DFT results

1. orthorhombic Ca5Si3 (Fmmm, no. 69), Ni_Si (8-fold site), 1 of 12 replaced: GGA-PBE density of states within about 0.4 eV of the Fermi level 0.479 states/eV per atom
2. tetragonal Rh2CuS4 (I4_1/amd, no. 141), V_S[0], 28-site supercell: GGA-PBE density of states within about 0.4 eV of the Fermi level 0.468 states/eV per atom
3. rhombohedral NiCoSi4 (R-3m, no. 166), Zn_Si (10-fold site), 1 of 16 replaced: DFT-LDA density of states within about 0.4 eV of the Fermi level 0.270 states/eV per atom
4. rhombohedral Hf8C5 (R-3m, no. 166), Zr_Hf (3-fold site), 12.5% Zr-doped: TPSS density of states within about 0.4 eV of the Fermi level 0.415 states/eV per atom
5. YAl2 (Fd-3m), Ga substituting for Al, 1 in 16: DFT-LDA (remark: doubtful) density of states within about 0.4 eV of the Fermi level 0.512 states/eV per atom
6. hexagonal NiMnP (P-62m, no. 189), Cu_Ni, 16.7% Cu-doped: AM05 density of states within about 0.4 eV of the Fermi level 0.667 states/eV per atom, net spin moment of the cell 12.47 μB, largest spin moment on one atom 2.159 μB
7. trigonal ZrHfSe2Te2 (P-3m1, no. 164), In_Hf, 1 of 4 replaced: vdW-DF density of states within about 0.4 eV of the Fermi level 0.263 states/eV per atom
8. orthorhombic MgLi2 (Cmcm, no. 63), Li_Mg[0], 36-site supercell: rSCAN density of states within about 0.4 eV of the Fermi level 0.461 states/eV per atom
9. L10 PdNi: DFT-LDA density of states within about 0.4 eV of the Fermi level 1.532 states/eV per atom, spin polarisation near the Fermi level -55.14 %, largest spin moment on one atom 0.784 μB
10. tetragonal Mn2LaGe2 (I4/mmm, no. 139), V_Ge[0], 25-site supercell: GGA-PBE density of states within about 0.4 eV of the Fermi level 0.819 states/eV per atom, spin polarisation near the Fermi level -26.17 %, net spin moment of the cell 23.2 μB, largest spin moment on one atom 2.754 μB
11. monoclinic NiPdTe2Se2 (P2/m, no. 10): GGA-PBE density of states within about 0.4 eV of the Fermi level 0.490 states/eV per atom
12. orthorhombic TiZr2HfN4 (Pmm2, no. 25): optB88-vdW density of states within about 0.4 eV of the Fermi level 0.379 states/eV per atom
13. rhombohedral NbZr3C4 (R-3m, no. 166): GGA-PBEsol density of states within about 0.4 eV of the Fermi level 0.245 states/eV per atom
14. monoclinic MoW2GeSi5 (Cm, no. 8): GGA-PBEsol density of states within about 0.4 eV of the Fermi level 0.147 states/eV per atom
15. α-ThSi2-type lanthanum disilicide: GGA-PBE density of states within about 0.4 eV of the Fermi level 0.431 states/eV per atom
16. tetragonal Au3Pt5 (I4/mmm, no. 139): r2SCAN meta-GGA density of states within about 0.4 eV of the Fermi level 0.829 states/eV per atom